{"formula": "MgMnB4", "sg": "No. 55", "xc": "r2SCAN", "net spin moment [Bohr magnetons per atom]": 0.00}
{"formula": "MgFe2B2", "sg": "No. 139", "xc": "PBEsol", "net spin moment [Bohr magnetons per atom]": 0.00}
{"formula": "ThIrSi3", "sg": "No. 107", "xc": "r2SCAN+rVV10", "net spin moment [Bohr magnetons per atom]": 0.00}
{"formula": "K2PdTe", "sg": "Cmcm", "xc": "r2SCAN+rVV10", "net spin moment [Bohr magnetons per atom]": 0.00}
{"formula": "TlNp2S6", "sg": "No. 71", "xc": "r2SCAN", "net spin moment [Bohr magnetons per atom]": 0.00}
{"formula": "LaBiI2F", "sg": "P-3m1", "xc": "r2SCAN", "net spin moment [Bohr magnetons per atom]": 0.00}
{"formula": "KInCl4", "sg": "I41/a", "xc": "r2SCAN", "net spin moment [Bohr magnetons per atom]": 0.00}
{"formula": "NaSH", "sg": "No. 44", "xc": "r2SCAN+rVV10", "net spin moment [Bohr magnetons per atom]": 0.00}